| Crystal | Space group | System | Functional | Result |
|---|---|---|---|---|
| intermetallic V3Ni2 | I4/mmm | under uniaxial strain of +1% in the [001] direction | PET-OMat-S (machine-learned potential) | lowest optical phonon at the zone centre (negative if imaginary) 109.6 cm⁻¹ |
| In3GaAs3Sb | Cm | - | SevenNet-0 (machine-learned potential) | energy of formation -0.21 eV/atom |
| Ta4CP2N | P-3m1 | on the lattice of V4CP2N | LDA+SOC | density of states within about 0.2 eV of the Fermi level 0.393 states/eV per atom |
| LiIrSSe | R3m | - | GGA-PBEsol | volume 20.8 Å³/atom |
| CdZn3S3Se | R3m | - | r2SCAN+rVV10 | hole mass (harmonic mean over directions) 0.361 m_e |
| TlFeB2O6 | R-3 | on the lattice of InFeB2O6 | PBEsol+SOC | net moment 0.50 μB/atom |
| intermetallic Pd5Ag3 | Cmmm | - | GGA-PBEsol | volume 15.3 Å³/atom |
| intermetallic LaNiCuGa | R3m | under uniaxial strain of +3% in the [1-100] direction | rev-vdW-DF2 | density of states within about 0.2 eV of the Fermi level 0.712 states/eV per atom; mean Fermi velocity 3.830 10⁵ m/s |